Simulation summary

MgErCu2 (Fm-3m) by WC (remark: not the ground state) -> total magnetic moment per atom 0.61 μ_B/atom
HfMnCoPt (Pmmm) by WC -> total magnetic moment per atom 0.94 μ_B/atom
cubic Ag3Cr (Pm-3m) by LDA -> total magnetic moment per atom 1.10 μ_B/atom
orthorhombic Cr2Nb2RuN5 (Imm2) by TASK -> total magnetic moment per atom 0.54 μ_B/atom
Ta3Nb2Fe (Cmmm), spins alternating (010) planes by PBEsol -> total magnetic moment per atom 0.00 μ_B/atom
trigonal MoV2O6 (P-31m), on the lattice of Nb2MoO6 by WC -> total magnetic moment per atom 0.44 μ_B/atom
NbCo4Ti5 (P4/mmm), at 9 GPa by HSE06 -> total magnetic moment per atom 0.35 μ_B/atom
cubic GaMnCu2 (Fm-3m), spins up-up-down-down by PBEsol -> total magnetic moment per atom 0.00 μ_B/atom
orthorhombic HgCo5 (Cmmm) by r²SCAN -> total magnetic moment per atom 1.52 μ_B/atom
orthorhombic PtFeBaP2 (F222), -1.5% uniaxial strain along [110] by HSE06 -> total magnetic moment per atom 0.00 μ_B/atom
cubic RhCoMnHf (F-43m), +0.5% uniaxial strain along [001] by r²SCAN -> total magnetic moment per atom 1.27 μ_B/atom
cubic MnCrW2 (Fm-3m), on the lattice of Nb2CrMn by PBEsol -> total magnetic moment per atom 0.05 μ_B/atom
Ag2Co2TeO6 (C2/m) by LDA+U -> total magnetic moment per atom 0.55 μ_B/atom
CoPd3 (R-3m), at 5 GPa by r²SCAN -> total magnetic moment per atom 0.75 μ_B/atom; vs measured: CoPd3 (phase not stated) at ambient pressure: saturation moment per atom = 0.85 μB (extrapolated to 0 K and infinite field, magnetic induction)
tetragonal CrTi4N4 (I4/m), +1.2% biaxial strain in the (001) plane by r²SCAN -> total magnetic moment per atom 0.18 μ_B/atom
Mn2RuGaN (P4/mmm) by PBEsol -> total magnetic moment per atom 0.50 μ_B/atom
BaSrMnZn2As2O2 (I4mm), -0.5% biaxial strain in the (001) plane by HSE06 -> total magnetic moment per atom 0.55 μ_B/atom
orthorhombic CuZn5SiO8 (Immm) by WC -> total magnetic moment per atom 0.00 μ_B/atom
tetragonal Pd2Ag3Rh (P4/mmm) by r²SCAN-L -> total magnetic moment per atom 0.14 μ_B/atom
monoclinic Ni5Co (C2/m) by LDA -> total magnetic moment per atom 0.77 μ_B/atom
tetragonal GaPbFe2Mn4 (P-4m2) by PBEsol (remark: not the ground state; doubtful: the cells may be in different spin or electronic states, so their differences needn't come from the stated change) -> total magnetic moment per atom 1.34 μ_B/atom
trigonal V3NbSe6Te2 (P3m1), on the lattice of NbZr3Se6Te2 by rev-vdW-DF2 -> total magnetic moment per atom 0.29 μ_B/atom
Cr2Ga2SeS5 (Cm), spins alternating (001) planes by rev-vdW-DF2 -> total magnetic moment per atom 0.00 μ_B/atom
tetragonal Ba2Fe2O5 (dibarium ferrite) (P4/mmm) by HISS (remark: not the ground state) -> total magnetic moment per atom 1.11 μ_B/atom
rhombohedral CoSnO3 (cobalt metastannate) (R-3), -3% uniaxial strain along [0001] by HSE06 -> total magnetic moment per atom 0.60 μ_B/atom
tetragonal VNaCs2ClF5 (I4mm), spins ferromagnetic by PBEsol -> total magnetic moment per atom 0.20 μ_B/atom
tetragonal Pd2Ni9Fe (P4/mmm) by r²SCAN -> total magnetic moment per atom 0.86 μ_B/atom
tetragonal Co5Ni2Pt2Ru (P4mm) by PBEsol -> total magnetic moment per atom 1.10 μ_B/atom
tetragonal Al3Ir2Mn (P4/mmm), -3.6% biaxial strain in the (110) plane by vdW-DF-cx -> total magnetic moment per atom 0.24 μ_B/atom
YbFe2O4 (R-3m) by rev-vdW-DF2 (remark: 4f moments left out) -> total magnetic moment per atom 1.15 μ_B/atom
trigonal Pb2VTiS8 (P-3m1) by LDA -> total magnetic moment per atom 0.09 μ_B/atom
monoclinic VAgI4 (C2) by PBEsol -> total magnetic moment per atom 0.00 μ_B/atom